Simulation summary

## Nb3Ir (Pm-3n)
PET-OMAD-S (machine-learned potential) results
ω_max(Γ) of the simulation cell: 275.7 cm-1

## tetragonal B₂NP (No. 115)
DFT-LDA results
average electron effective mass: 0.29 m₀

## rhombohedral Sc₃In₂Al₂N₇ (No. 166), -2% (0001) biaxial strain
r²SCAN results
remark: without LO-TO splitting
maximum zone-center phonon frequency (no LO-TO splitting): 743 cm-1

## NiAs-type PtSn (P63/mmc), -0.75% biaxial strain in the (0001) plane
GGA-PBEsol results
computed bandgap: 0.00 eV
lab value: unstrained PtSn (B8_1, P63/mmc): band gap = 0 eV (a metal, no gap)

## monoclinic FrRbSe₂S₂ (No. 12)
GGA-PBEsol results
ΔHf: -0.58 eV/atom

## Ta2NbV3Mn6 (Cmmm), +3% biaxial strain in the (010) plane
mBEEF results
computed bandgap: 0.00 eV

## orthorhombic Hf₃Au₆Zn₂Ga (No. 71), at the lattice parameters of Hf₃Rh₆Zn₂Ga
HSEsol results
computed bandgap: 0.00 eV

## rhombohedral LaPtAuIn (No. 160)
GGA-PBEsol results
ΔHf: -0.75 eV/atom

## HfMoSi (Ima2)
GGA-PBEsol results
incompressibility: 194 GPa

## triclinic HgGaAlS₃Se (No. 1), -1% (010) biaxial strain
GGA-PBEsol results
static k value: 11.3

## hexagonal LiSnP (No. 186), at the lattice parameters of LiZnP
DFT-LDA results
computed bandgap: 0.00 eV

## tetragonal MnAg₃S₄ (No. 121)
TM results
atomic volume: 21.1 Å3/atom